A (213̄7) slab of Ta₂Nb₃Mo₂ (space group No. 166) was studied in DFT-r2SCAN, where its surface formation energy equals 2.9 J/m^2.
sodium hexachlorostannate (space group No. 58) was studied in DFT-HSE06, where its net magnetic moment μ equals 0.0 Bohr magnetons per atom.
Sr₃Ga₄O₉ (space group No. 2) was studied in r2SCAN+rVV10, where its net magnetic moment μ equals 0.0 Bohr magnetons per atom.
Within r2SCAN+rVV10, Cd₂ZnTe₂Se (space group No. 36) is found to have a κ_L along the highest-κ direction at 300 K (r2SCAN, BTE) of 3.76 W m-1 K-1.